compound & symmetry & system & functional & remark & isotropic hyperfine coupling constant of ¹⁷⁷Hf [MHz] & ¹⁷⁷Hf dipolar HFC A$_{dip}$ (A∥ = A$_{iso}$ + 2A_dip) [MHz] \\
\hline
ferroelectric orthorhombic hafnium oxide & - & fluorine–titanium defect pair (F$_{O}$–Ti$_{Hf}$), charge -1, spin 1, on the O site with 3 Hf at a mean 2.10 Å, about C1 symmetry, nucleus: Hf with 7 O at 2.06 to 2.23 Å, 3.32 Å from the atom with the most spin & HSE06 & hardly checked against measurements for such a metal; the electron may be partly the host's own; the isotropic part lacks core polarization & 3.46 & -0.13 \\
ordered Hf$_{0.5}$Zr$_{0.5}$O$_{2}$ & Pc, No. 7 & magnesium–nitrogen defect pair (Mg$_{Hf}$–N$_{O}$), polar orthorhombic phase, Hf and Zr in alternate (001) planes, charge +2, spin 1/2, on the O site with 2 Hf and 1 Zr at a mean 2.11 Å, about C1 symmetry, nucleus: Hf with 6 O at 2.06 to 2.24 Å and 1 N at 2.31 Å, 2.31 Å from the atom with the most spin & PBEsol on HSE06 geometries & the isotropic part lacks core polarization & -6.18 & 1.00 \\
HfSiO4 & I41/amd & Si on Hf's site next to Si on Hf's site, charge +2, spin 1, about C1 symmetry, nucleus: Hf with 8 O at 2.08 to 2.33 Å, 4.01 Å from the atom with the most spin & PBEsol on HSE06 geometries & the isotropic part lacks core polarization & -7.03 & -0.20 \\